DFT results

Task: estimate the DFT (r2SCAN) result for Ba2YSnO6 (Fm-3m, no. 225).
Answer: colour CIELAB (L*) 31, colour CIELAB (a*) -2, colour CIELAB (b*) -9 and colour CIELAB (C*) 9

Task: estimate the DFT (r2SCAN) result for Pd6PtAg (P4/mmm, no. 123).
Answer: colour CIELAB (L*) 86, colour CIELAB (a*) 1, colour CIELAB (b*) 3 and colour CIELAB (C*) 3

Q: What does DFT (r2SCAN) give for Sr2NiRhZn6 (Fm-3m, no. 225)?
A: The colour CIELAB (L*) is 67, the colour CIELAB (a*) is 5, the colour CIELAB (b*) is -11 and the colour CIELAB (C*) is 12.

Task: estimate the DFT (r2SCAN) result for ScPdCuIn (F-43m, no. 216).
Answer: colour CIELAB (L*) 72, colour CIELAB (a*) 13, colour CIELAB (b*) 17 and colour CIELAB (C*) 22

Task: estimate the DFT (r2SCAN) result for Cu2AuAl (Pmmn, no. 59).
Answer: colour CIELAB (L*) 85, colour CIELAB (a*) 5, colour CIELAB (b*) 26 and colour CIELAB (C*) 26

Task: estimate the DFT (r2SCAN) result for Hf3CN2 (Immm, no. 71).
Answer: colour CIELAB (L*) 86, colour CIELAB (a*) -1, colour CIELAB (b*) 52 and colour CIELAB (C*) 52

Task: estimate the DFT (r2SCAN) result for HfTaRu2 (Fm-3m).
Answer: colour CIELAB (L*) 75, colour CIELAB (a*) -2, colour CIELAB (b*) -4 and colour CIELAB (C*) 4

Q: What does DFT (r2SCAN) give for Ba2Pd6SbP (R-3m, no. 166)?
A: The colour CIELAB (L*) is 75, the colour CIELAB (a*) is -3, the colour CIELAB (b*) is 3 and the colour CIELAB (C*) is 5.